Ag$_{3}$Cu$_{2}$Al$_{3}$(11$\bar{2}$0) surface [P3m1, trigonal], d$_{slab}$ = 4.3 Å by r2SCAN meta-GGA → surface energy 1.1 J/m2
zinc orthosilicate [I$\bar{4}$2d, tetragonal], Pt at the Zn position, site fraction 1/8 by PET-OMat-S (machine-learned potential) → substitution energy 5.3 eV